Task: estimate the r2SCAN+rVV10 result for HoLuS3 in R3.
Answer: formation energy -2.36 eV/atom

Task: estimate the r2SCAN+rVV10 result for protactinium diantimonide (PaSb2) in P4/nmm.
Answer: formation energy -0.63 eV/atom

Task: estimate the HSE result for the silver copper fluoride Ag3CuF6 in I4/m.
Answer: formation energy -1.30 eV/atom

Q: What does r2SCAN+D4 give for disilyl telluride (Si2H6Te) in Pmn21?
A: The formation energy is -0.01 eV/atom.